{"formula": "BaThSb2", "sg": "R-3m", "case": "(11-20) surface, 4.6 Å film", "xc": "r²SCAN", "EA [eV]": 2.8}
{"formula": "orthorhombic In3N2P", "sg": "Cmc21", "case": "Mg_In (site 3 of 3), 1 out of 12", "xc": "r²SCAN", "substitution energy E_sub [eV]": -0.6}
{"formula": "tetragonal Pb2OF2", "sg": "P42/nmc", "case": "(100) slab, thickness t = 12.3 Å", "xc": "HSE06", "surface energy σ [J m-2]": 0.2}
{"formula": "tetragonal barium titanium niobium oxide (BaTi2Nb2O6)", "sg": "P4/mmm", "xc": "HSE06", "calculated HOMO-LUMO energy gap ΔEHL [eV]": 0.036}
{"formula": "monoclinic niobium iron telluride (NbFe2Te3)", "sg": "P21/m", "xc": "HSEsol", "total magnetic moment per atom [μB/atom]": 0.8}
{"formula": "rhombohedral sodium lanthanum iron oxide (NaLa2FeO6)", "sg": "R-3", "case": "Ti_La, 1 out of 6", "xc": "DD-r²SCANH", "calculated HOMO-LUMO energy gap ΔEHL [eV]": 1.741, "M_tot per cell [μ_B]": 8, "max. atomic spin moment ms [μ_B]": 2.713}
{"formula": "TaZn7", "sg": "Fm-3m", "xc": "r²SCAN", "lattice parameter a [Å]": 7.792}
{"formula": "hexagonal tantalum nitride (TaN)", "sg": "P-62m", "case": "Cl_N, 1 out of 18", "xc": "r²SCAN", "lattice parameter a [Å]": 5.265, "lattice parameter c [Å]": 2.936, "average bond length at the dopant site (5 nearest neighbors) [Å]": 2.358, "per-atom volume change ΔV/V0 [%]": 2.854}
{"formula": "tetragonal calcium lanthanum oxide (CaLa2O2)", "sg": "I4/mmm", "xc": "HSE06", "calculated band gap [eV]": 0.0}
{"formula": "RuAgCu2", "sg": "P3m1", "case": "(11-20) surface, 8.0 Å film", "xc": "LDA", "N(E) within ~0.2 eV of EF [states/eV per atom]": 0.798}
{"formula": "Mg3V2O8", "sg": "Cmce", "case": "Cr substituting for Mg (site 1 of 2), 1 in 6", "xc": "r²SCAN", "substitution energy E_sub [eV]": 2.2}
{"formula": "orthorhombic Pu-Pt compound PuPt", "sg": "Cmcm", "case": "(001) slab, thickness t = 12.7 Å", "xc": "PBEsol", "total magnetic moment per atom [μB/atom]": 2.7}
{"formula": "Ti-In compound Ti3In", "case": "thin (001)-oriented layer, film thickness ca. 10 Å, Miller–Bravais indices {10-10} in the underlying hexagonal lattice", "xc": "MS1", "N(E) within ~0.2 eV of EF [states/eV per atom]": 0.989}
{"formula": "VPt2Pd6", "sg": "Fmmm", "case": "(100) surface, 3.8 Å film", "xc": "PET-OMat-S (machine-learned potential)", "surface energy σ [J m-2]": 1.7}
{"formula": "zircon-type VYO4", "case": "Nb_V, 1 out of 6", "xc": "PBEsol", "substitution energy E_sub [eV]": -0.2}
{"formula": "rhombohedral scandium bismuth sulfide (Sc2BiS)", "sg": "R-3m", "case": "(11-20) slab, thickness t = 5.7 Å", "xc": "rev-vdW-DF2", "N(E) within ~0.2 eV of EF [states/eV per atom]": 0.552}
{"formula": "hexagonal Sc-Pt-Ga compound Sc3Pt2Ga3", "sg": "P-62m", "case": "(10-10) slab, thickness t = 12.2 Å", "xc": "PBEsol", "surface energy σ [J m-2]": 1.7}
{"formula": "trigonal zirconium tantalum platinum selenide (ZrTa2Pt2Se10)", "sg": "P3m1", "case": "Bi_Pt (site 2 of 2), 1 out of 6", "xc": "LDA", "remark": "doubtful: it includes the strain energy of another functional's geometry", "substitution energy E_sub [eV]": 1.2}
{"formula": "trigonal Co-Ag-Cu compound CoAg3Cu2", "sg": "P3m1", "case": "(11-20) slab, thickness t = 6.8 Å", "xc": "PBEsol", "surface energy σ [J m-2]": 1.3}
{"formula": "cubic zirconium nickel germanide (Zr4Ni7Ge6)", "sg": "Im-3m", "case": "Zr_Ni× (4-fold site), supercell of 34 atoms", "xc": "r²SCAN", "avg. 1NN radial relaxation around the defect (+ outward, − inward) [Å]": 0.165, "max. displacement of host atoms [Å]": 0.171}
{"formula": "monoclinic Si5C7", "sg": "Pm", "xc": "r²SCAN0", "calculated largest spacing between adjacent energy levels near the Fermi level [eV]": 2.309, "calculated HOMO-LUMO energy gap ΔEHL [eV]": 2.309}
{"formula": "orthorhombic WTaSe3Te", "sg": "Imm2", "case": "Se_Te×, supercell of 24 atoms", "xc": "r²SCAN+rVV10", "avg. 1NN radial relaxation around the defect (+ outward, − inward) [Å]": -0.044, "max. displacement of host atoms [Å]": 0.050}
{"formula": "Sc4AgGa2Al", "sg": "R-3m", "case": "neutral Al-on-Sc antisite (next to 1 Ag, 3 Al and 4 Ga), 32-atom cell, from the pure elements", "xc": "PET-OMAD-S (machine-learned potential)", "E_f [eV]": 0.8}
{"formula": "trigonal hafnium tin sulfide (Hf2SnS6)", "sg": "P-31m", "case": "2D form, 2-layer", "xc": "HSE06+D3", "average nearest-neighbor distance [Å]": 2.545, "thickness t measured between outermost atomic centres [Å]": 9.036, "average interlayer spacing [Å]": 6.143}